stack of Al2O3 on As-terminated GaAs(001), interface 2, the lower As-terminated (001) face of GaAs against Al2O3 | hybrid DFT (HSE06) (remark: one small model of the interface; this method missed its lab check) | valence band edge of GaAs relative to that of amorphous Al₂O₃: 3.64 eV | conduction band offset, E_C(a-Al₂O₃) − E_C(GaAs): 0.55 eV
1L-PtSe₂ on polar 1L-CuInP₂Se₆, polar layer strained into a √3×√3 on 1×1 coincidence cell at 30° rotation, its side without copper facing PtSe₂ and its dipole pointing the opposite way | rev-vdW-DF2 with spin-orbit coupling (remark: not checked against measurements) | E_VBM(PtSe₂) − E_VBM(polar layer): 0.359 eV | PtSe₂ VBM vs. vacuum below the polar layer: -5.161 eV
monolayer of BN atop a polar Ga₂Se₃ monolayer isostructural with α-In₂Se₃, √7×√7 on √3×√3 cells, rotated by 11°, the polar layer strained to fit, the polar layer's dipole away from BN, which lies on its sixfold side | HSE06 on r²SCAN+rVV10 geometries (remark: not checked against measurements) | E_VBM(BN) − E_VBM(polar layer): -0.027 eV | BN VBM vs. vacuum below the polar layer: -5.443 eV
stack of SiO2 on Si(111) (model 2), interface (2) | HISS (remark: one small model of the interface; the same calculation in HSE06 missed its lab check) | VBM difference, Si minus amorphous SiO₂: 4.10 eV | E_CBM(a-SiO₂) − E_CBM(Si): 3.04 eV
stack of monoclinic ZrO2(001) on amorphous SiO2, interface (2) | DFT (r2SCAN) (remark: one small model of the interface; the same calculation in HSE06 missed its lab check) | valence band offset (VBM of monoclinic ZrO2 less that of amorphous SiO2): 0.47 eV | conduction band offset (CBM of amorphous SiO2 less that of monoclinic ZrO2): 1.74 eV
stack of SiO2 on 4H-SiC(11-20), interface (2) | TASK (remark: one small model of the interface; the same calculation in HSE06 missed its lab check) | valence band offset (VBM of 4H-SiC less that of amorphous SiO2): 1.92 eV | conduction band offset (CBM of amorphous SiO2 less that of 4H-SiC): 3.62 eV
HfO₂/SiO₂/Si(001) stack, interface 4, the lower (001) face of Si against SiO2 | TASK (remark: one small model of the interface; the same calculation in HSE06 missed its lab check) | VBM difference, Si minus amorphous SiO₂: 3.57 eV | E_CBM(a-SiO₂) − E_CBM(Si): 3.93 eV
a stack of HfO2 on GaN(0001), interface 2, the N face, (000-1), of GaN against HfO2 | hybrid DFT (HSE06) (remark: one small model of the interface; this method missed its lab check) | valence band edge of GaN relative to that of amorphous HfO₂: 0.69 eV | conduction band offset, E_C(a-HfO₂) − E_C(GaN): 1.65 eV
monolayer of BN atop a polar Al₂Se₃ monolayer isostructural with α-In₂Se₃, √7×√7 on √3×√3 cells, rotated by 11°, the polar layer strained to fit, the polar layer's dipole away from BN, which lies on its sixfold side | optB86b-vdW (remark: not checked against measurements) | E_VBM(BN) − E_VBM(polar layer): 0.594 eV | BN VBM vs. vacuum below the polar layer: -4.447 eV
monolayer SnS2 on a polar monolayer of CuInP2Se6, √3×√3 on 1×1 cells, rotated by 30°, the polar layer strained to fit, the polar layer's dipole away from SnS2, which lies on its side without the Cu | HSE06 on r²SCAN+rVV10 geometries (remark: not checked against measurements) | E_VBM(SnS₂) − E_VBM(polar layer): -1.070 eV | SnS₂ VBM vs. vacuum below the polar layer: -6.998 eV | conduction band offset of SnS₂ relative to the polar layer: -0.587 eV | SnS₂ conduction band edge position versus the vacuum level outside the polar layer's bottom surface: -4.494 eV
a stack of amorphous SiO2 on β-Ga2O3(001), interface 1 | HISS (remark: one small model of the interface; the same calculation in HSE06 missed its lab check) | valence band offset (VBM of β-Ga2O3 less that of amorphous SiO2): 0.16 eV | conduction band offset (CBM of amorphous SiO2 less that of β-Ga2O3): 3.03 eV
a stack of Hf0.5Zr0.5O2/SiO2 on Si(001), interface 1, the upper (001) face of Si against SiO2 | HISS (remark: one small model of the interface; the same calculation in HSE06 missed its lab check) | VBM difference, Si minus amorphous SiO₂: 4.45 eV | E_CBM(a-SiO₂) − E_CBM(Si): 2.68 eV
stack of Si3N4 on the polar faces of Al0.25Ga0.75N, Al₀.₂₅Ga₀.₇₅N/Si₃N₄ interface no. 2, Al₀.₂₅Ga₀.₇₅N (0001̄) N-face | DFT (r2SCAN) (remark: one small model of the interface; the same calculation in HSE06 missed its lab check) | valence band edge of Al₀.₂₅Ga₀.₇₅N relative to that of amorphous Si₃N₄: -0.58 eV | conduction band offset, E_C(a-Si₃N₄) − E_C(Al₀.₂₅Ga₀.₇₅N): 1.23 eV
amorphous SiO₂ layer capped with amorphous La₂O₃, interface (2) | DFT (r2SCAN) (remark: one small model of the interface; the same calculation in HSE06 missed its lab check) | ΔE_V, E_V(a-La₂O₃) − E_V(a-SiO₂): 2.04 eV | CB offset for electrons in a-La₂O₃ at the a-SiO₂ barrier, E_C(a-SiO₂) − E_C(a-La₂O₃): 0.59 eV
stack of amorphous HfO2 on amorphous SiO2 (model 2), interface (2) | TASK (remark: one small model of the interface; the same calculation in HSE06 missed its lab check) | ΔE_V, E_V(a-HfO₂) − E_V(a-SiO₂): 0.51 eV | CB offset for electrons in a-HfO₂ at the a-SiO₂ barrier, E_C(a-SiO₂) − E_C(a-HfO₂): 2.66 eV
stack of HfO2/SiO2 on Si0.5Ge0.5(001) strained to Si, interface 3, the second interface of SiO2 with HfO2 | TASK (remark: one small model of the interface; the alloy is an ordered stand-in; the same calculation in HSE06 missed its lab check) | ΔE_V, E_V(a-SiO₂) − E_V(a-HfO₂): -0.65 eV | CB offset for electrons in a-SiO₂ at the a-HfO₂ barrier, E_C(a-HfO₂) − E_C(a-SiO₂): -2.53 eV